DFT results

orthorhombic Ba3Rh2Ga9 (Immm) was studied in r2SCAN, where its imaginary part of the interband dielectric function at 3 eV equals 11 and its imaginary part of the interband dielectric function at 5 eV equals 7.2.
Within r2SCAN, tetragonal Ta2RuAu (I4/mmm) is found to have an imaginary part of the interband dielectric function at 3 eV of 16 and an imaginary part of the interband dielectric function at 5 eV of 9.3.
orthorhombic YPd (Pnma) was studied in r2SCAN, where its imaginary part of the interband dielectric function at 3 eV equals 8.6 and its imaginary part of the interband dielectric function at 5 eV equals 6.8.
Within r2SCAN, orthorhombic NbIrSi (Pnma) is found to have an imaginary part of the interband dielectric function at 3 eV of 19 and an imaginary part of the interband dielectric function at 5 eV of 11.
Within r2SCAN, tetragonal GaGe2Si (I-42d) is found to have an imaginary part of the interband dielectric function at 3 eV of 6.6 and an imaginary part of the interband dielectric function at 5 eV of 12.
monoclinic BiInS2 (P21/m) was studied in r2SCAN+rVV10, where its imaginary part of the interband dielectric function at 3 eV equals 9.8 and its imaginary part of the interband dielectric function at 5 eV equals 11.
Within r2SCAN+rVV10, Bi2Nb3Se6 (P63/mcm) is found to have an imaginary part of the interband dielectric function at 3 eV of 13 and an imaginary part of the interband dielectric function at 5 eV of 9.8.
rhombohedral EuVF6 (R-3) was studied in r2SCAN+U, where its imaginary part of the interband dielectric function at 3 eV equals 0.00 and its imaginary part of the interband dielectric function at 5 eV equals 0.24.
Within r2SCAN, tetragonal BaRhPF (P4/nmm) is found to have an imaginary part of the interband dielectric function at 3 eV of 6.6 and an imaginary part of the interband dielectric function at 5 eV of 2.9.
tetragonal PdAu3 (I4/mmm) was studied in r2SCAN, where its imaginary part of the interband dielectric function at 0.5 eV equals 11, its imaginary part of the interband dielectric function at 0.75 eV equals 15, its imaginary part of the interband dielectric function at 1 eV equals 13, its imaginary part of the interband dielectric function at 1.25 eV equals 16, its imaginary part of the interband dielectric function at 1.5 eV equals 15 and its imaginary part of the interband dielectric function at 2 eV equals 13.
ZrRhIrPt (Pmmm) was studied in r2SCAN, where its imaginary part of the interband dielectric function at 3 eV equals 27 and its imaginary part of the interband dielectric function at 5 eV equals 11.
Within r2SCAN, tetragonal CaMg4Pt2 (P42/mnm) is found to have an imaginary part of the interband dielectric function at 3 eV of 6.7 and an imaginary part of the interband dielectric function at 5 eV of 3.2.
Within r2SCAN, cubic NiRuCuGe (F-43m) is found to have an imaginary part of the interband dielectric function at 0.5 eV of 29, an imaginary part of the interband dielectric function at 0.75 eV of 43, an imaginary part of the interband dielectric function at 1 eV of 32, an imaginary part of the interband dielectric function at 1.25 eV of 25, an imaginary part of the interband dielectric function at 1.5 eV of 28 and an imaginary part of the interband dielectric function at 2 eV of 16.
Within r2SCAN, Ca5PdAu4 (P4/mmm) is found to have an imaginary part of the interband dielectric function at 3 eV of 4.9 and an imaginary part of the interband dielectric function at 5 eV of 5.4.
Within r2SCAN, hexagonal SrPd6Ge4 (P-6m2) is found to have an imaginary part of the interband dielectric function at 3 eV of 12 and an imaginary part of the interband dielectric function at 5 eV of 6.8.
hexagonal Nb2Si (P-62m) was studied in r2SCAN, where its imaginary part of the interband dielectric function at 0.5 eV equals 70, its imaginary part of the interband dielectric function at 0.75 eV equals 42, its imaginary part of the interband dielectric function at 1 eV equals 28, its imaginary part of the interband dielectric function at 1.25 eV equals 25, its imaginary part of the interband dielectric function at 1.5 eV equals 30 and its imaginary part of the interband dielectric function at 2 eV equals 31.
monoclinic Pd8Ga2Se (C2/m) was studied in r2SCAN, where its imaginary part of the interband dielectric function at 3 eV equals 13 and its imaginary part of the interband dielectric function at 5 eV equals 5.7.
Pd3CuAg2 (Cmmm) was studied in r2SCAN, where its imaginary part of the interband dielectric function at 0.5 eV equals 8.4, its imaginary part of the interband dielectric function at 0.75 eV equals 15, its imaginary part of the interband dielectric function at 1 eV equals 20, its imaginary part of the interband dielectric function at 1.25 eV equals 19, its imaginary part of the interband dielectric function at 1.5 eV equals 18 and its imaginary part of the interband dielectric function at 2 eV equals 14.
hexagonal YRh6Sb4 (P-6m2) was studied in r2SCAN, where its imaginary part of the interband dielectric function at 3 eV equals 13 and its imaginary part of the interband dielectric function at 5 eV equals 8.9.
Within r2SCAN, tetragonal Co8Ge (I4/mmm) is found to have an imaginary part of the interband dielectric function at 0.5 eV of 107, an imaginary part of the interband dielectric function at 0.75 eV of 59, an imaginary part of the interband dielectric function at 1 eV of 49, an imaginary part of the interband dielectric function at 1.25 eV of 36, an imaginary part of the interband dielectric function at 1.5 eV of 29 and an imaginary part of the interband dielectric function at 2 eV of 23.
monoclinic Y3Rh4Ga2 (C2/m) was studied in r2SCAN, where its imaginary part of the interband dielectric function at 0.5 eV equals 62, its imaginary part of the interband dielectric function at 0.75 eV equals 37, its imaginary part of the interband dielectric function at 1 eV equals 28, its imaginary part of the interband dielectric function at 1.25 eV equals 26, its imaginary part of the interband dielectric function at 1.5 eV equals 23 and its imaginary part of the interband dielectric function at 2 eV equals 17.
Within r2SCAN, tetragonal LaNi2GaAs (P4/nmm) is found to have an imaginary part of the interband dielectric function at 3 eV of 10 and an imaginary part of the interband dielectric function at 5 eV of 8.6.
Within r2SCAN, tetragonal SrCo2P2N (I4/mmm) is found to have an imaginary part of the interband dielectric function at 0.5 eV of 23, an imaginary part of the interband dielectric function at 0.75 eV of 31, an imaginary part of the interband dielectric function at 1 eV of 18, an imaginary part of the interband dielectric function at 1.25 eV of 12, an imaginary part of the interband dielectric function at 1.5 eV of 7.1 and an imaginary part of the interband dielectric function at 2 eV of 7.4.
Within r2SCAN, cubic Zr3TiN4 (Pm-3m) is found to have an imaginary part of the interband dielectric function at 0.5 eV of 47, an imaginary part of the interband dielectric function at 0.75 eV of 14, an imaginary part of the interband dielectric function at 1 eV of 7.1, an imaginary part of the interband dielectric function at 1.25 eV of 5.2, an imaginary part of the interband dielectric function at 1.5 eV of 4.5 and an imaginary part of the interband dielectric function at 2 eV of 1.2.
TiMo5Ga2 (P-4m2) was studied in r2SCAN, where its imaginary part of the interband dielectric function at 3 eV equals 25 and its imaginary part of the interband dielectric function at 5 eV equals 11.
rhombohedral BiNi2Te3 (R-3m) was studied in r2SCAN+rVV10, where its imaginary part of the interband dielectric function at 3 eV equals 9.0 and its imaginary part of the interband dielectric function at 5 eV equals 7.7.
hexagonal TaCo3B2 (P6/mmm) was studied in r2SCAN, where its imaginary part of the interband dielectric function at 0.5 eV equals 48, its imaginary part of the interband dielectric function at 0.75 eV equals 45, its imaginary part of the interband dielectric function at 1 eV equals 27, its imaginary part of the interband dielectric function at 1.25 eV equals 29, its imaginary part of the interband dielectric function at 1.5 eV equals 36 and its imaginary part of the interband dielectric function at 2 eV equals 21.
tetragonal TaVFe2 (P4/mmm) was studied in r2SCAN, where its imaginary part of the interband dielectric function at 3 eV equals 20 and its imaginary part of the interband dielectric function at 5 eV equals 11.
tetragonal ZrTi2Ga4 (I4/mmm) was studied in r2SCAN, where its imaginary part of the interband dielectric function at 3 eV equals 14 and its imaginary part of the interband dielectric function at 5 eV equals 14.
Within r2SCAN, La2Pt4BiSb3 (P-4m2) is found to have an imaginary part of the interband dielectric function at 0.5 eV of 70, an imaginary part of the interband dielectric function at 0.75 eV of 48, an imaginary part of the interband dielectric function at 1 eV of 26, an imaginary part of the interband dielectric function at 1.25 eV of 18, an imaginary part of the interband dielectric function at 1.5 eV of 19 and an imaginary part of the interband dielectric function at 2 eV of 17.
orthorhombic La2PtZn (Amm2) was studied in r2SCAN, where its imaginary part of the interband dielectric function at 3 eV equals 8.4 and its imaginary part of the interband dielectric function at 5 eV equals 6.5.
monoclinic Mg4Cu2Ga3 (C2/m) was studied in r2SCAN, where its imaginary part of the interband dielectric function at 3 eV equals 14 and its imaginary part of the interband dielectric function at 5 eV equals 3.4.